Calculations on SrGa₄O₇ [C2/c] (-0.75% uniaxial strain along [010]) with GGA-PBEsol yield a computed band gap of 2.60 eV.